DFT results

compound; symmetry; system; method; remark; result
O vacancy with one H inside, in amorphous GaZnO (cation ratio Ga:Zn = 1:2); -; H attached to both Ga (1.68 Å) and Zn (1.73 Å), 2.62 Å from the closest O, charge state q = -1; DFT-r2SCAN; "a learned potential made the glass; this method's wavenumbers just missed their lab check"; "highest harmonic wavenumber of H 1544 cm-1; Bader charge of H -0.43 e"
perovskite cell of 8 CaTiO₃ units with 4 of its titanium atoms replaced by hafnium; -; space group P1, single quasi-random configuration, relaxed stress-free cell, referred to pseudocubic axes a ≤ b ≤ c; DFT-PBEsol; "not checked against measurements; the cell is polar, so this may be a frozen ferroelectric's response; includes local shifts around the defects"; ionic polarization from formal charges 8.0 μC/cm²
Si2ON2; Cmc21; Li on Si's site, in the growth that favours it most, with chemical potentials relative to the elements of -1.67 eV for Li and -1.6 eV for Si; r2SCAN with HSE06 band edges; not checked against measurements; "formation energy with Fermi level at valence band top (charge +2) 7.35 eV; formation energy with Fermi level at valence band top (charge +1) 7.23 eV; formation energy with Fermi level at valence band top (charge 0) 8.56 eV; formation energy with Fermi level at valence band top (charge -1) 10.27 eV"
H-covered Si(001)-2×1, with its top two layers of Ge; -; reaction H* + H* → H2(g) (recombinative desorption) with one atom from each of two neighbouring top atoms that aren't dimerised (GeH-H and GeH-H), 2.36 nm² cell; r2SCAN+rVV10; -; "zero-point correction to the activation barrier -0.09 eV; zero-point correction to the reaction energy (to the separated products) -0.13 eV"
SiHCl₃ on mono-F-terminated Si(100)-(2×1), both dimer atoms carrying one F each; -; adsorbed as the whole molecule, 0.85 per square nanometre; r2SCAN+rVV10; at best metastable, as a reacted form is lower in r2SCAN+rVV10; "deformation energy of the surface 0.04 eV; deformation energy of the adsorbate 0.01 eV; interaction energy of the deformed adsorbate and surface -0.38 eV; nonlocal dispersion term of the adsorption energy -0.23 eV; zero-point energy change on adsorption 0.02 eV; highest harmonic wavenumber of the adsorbate 2312 cm-1"
HI* → H* + I* on Al/Sc-terminated Al₃Sc(111); -; -; r2SCAN+rVV10//rev-vdW-DF2; "the same calculation in rev-vdW-DF2 missed its lab check; the saddle is mainly another motion than the bond's breaking"; "activation barrier from the adsorbed reactant 0.09 eV; energy of the transition state relative to the gas-phase reactant -0.43 eV"
polar Pca2₁ phase of ZrO₂ with 3.12 cat.% Ta and N on 1.56% of anion sites; -; stress-free, Zr₃₁TaO₆₃N SQS supercell, one configuration; DFT (LDA); -; "mean static permittivity (at fixed strain) 24.9; static permittivity along the long axis a (at fixed strain) 21.5; static permittivity along b (at fixed strain) 27.1; static permittivity along the polar axis c (at fixed strain) 26.0"
the gas-phase reaction Al(N(CH3)2)2(MeCp) → Al(N(CH3)2)2 + MeCp; -; -; ωB97M-V//PBE0-D3(BJ); not checked against measurements; reaction enthalpy at 298 K 328.1 kJ/mol
aqueous-phase scission of the silicon–oxygen bond in Si(OH)₂F-OSiH₃ (a molecular model for SiO₂) by the HF₂⁻ ion; -; with 3 extra explicit water molecules and 1 M etchant, via an associative route; DLPNO-CCSD(T)/CBS//B3LYP-D4 plus ωB97M-V/SMD solvation; "this method missed its lab check; the change with temperature is unreliable"; log10 of the Eyring rate per bond in s⁻¹ (80 °C, 1 mol/L of etchant) 5.1
the gas-phase dissociation Ir(cod) → Ir + cod; -; cod: 1,5-cyclooctadiene; ωB97M-V//ωB97X-D3(BJ); "not checked against measurements; far from the other functionals; includes a large, rough spin-orbit shift"; bond dissociation energy at 0 K 2.99 eV
β-LuAlB₄; -; structure optimized with r2SCAN, axes chosen so that b > a > c; LAK; -; mean Fermi velocity 8.81 ×10⁵ m/s
breakup of the free negative ion RhClBr⁻ into RhBr⁻ and Cl fragments; -; -; ωB97M-V//ωB97X-D3(BJ); not checked against measurements; dissociation energy at 0 K 4.86 eV
one Ta atom on free-standing monolayer 1H-WSe2 with two neighbouring empty Se columns; -; -; r2SCAN+rVV10; "not checked against measurements; leaving the opening costs more"; barrier to pass through the sheet from where it lands 1.29 eV
bare cubic TaN(100), distorted; -; "surface Ta atom (bonded to 5 N, and to O of the adsorbate; 0.6 Å below the adsorbate-free surface's top heavy atom; one of 2 alike) beside intact adsorbed HCOOH, coverage 0.65 per nm²"; r2SCAN ΔSCF on r2SCAN+rVV10 geometries; "its lab check passed, but had no case like this; the thin slab distorts; the surface is metastable, as it has a lower form; the slab is probably too thin, so it may be 0.4 eV off; its calibration, in a metal, may not carry over; at best metastable, as a reacted form is lower"; core-level Ta 4f7/2 binding energy (from the Fermi level, calibrated to one measured line) 23.87 eV
the gas-phase dissociative electron attachment e⁻ + TiF2(NH2) → TiF2⁻ + NH2; -; -; PBE0-D3(BJ)//ωB97X-D3(BJ); not checked against measurements; thermochemical threshold energy at 0 K 3.18 eV
reaction RuFCl₂(g) + e⁻ → RuFCl⁺(g) + Cl(g) + 2e⁻; -; -; PBE0-D3(BJ)//ωB97X-D3(BJ); not checked against measurements; thermochemical threshold energy at 0 K 12.47 eV